According to PBEsol on r2SCAN+rVV10 geometries, a freestanding (100)-oriented antipolar Pbca Hf0.5Zr0.5O2 thin film with a thickness of 6 cation layers (hkl relative to a 10.0 Å × 5.2 Å × 5.1 Å cell, alternating Hf and Zr cation planes, each surface covered with 3 H2O per 27 Å² cell) (remark: not checked against measurements) has an energy above the monoclinic bulk (space group P21/c), with H2O referenced to the free molecule at 0 K of -109.6 meV per cation and an energy of the parent bulk crystal relative to the bulk monoclinic (P21/c) phase of 40.9 meV per cation.

According to one-shot HSE06 on r2SCAN+rVV10 orbitals and geometries, a free-standing (010) film of 6 cation layers cut from monoclinic (P21/c) HfO2 (with 2 H2O taken up on each face per 26 Å² cell) (remark: not checked against measurements) has an energy above the monoclinic bulk (space group P21/c), with H2O referenced to the free molecule at 0 K of -29.6 meV per cation.

According to one-shot HSE06 on r2SCAN+rVV10 orbitals and geometries, a free-standing (112) film of 8 cation layers cut from tetragonal (P42/nmc) ZrO2 (indexed on a 3.6 × 3.6 × 5.2 Å cell, with 3 H2O taken up on each face per 37 Å² cell) (remark: not checked against measurements; it may have no barrier to the lower form; only metastable) has an energy above the monoclinic bulk (space group P21/c), with H2O referenced to the free molecule at 0 K of 35.7 meV per cation.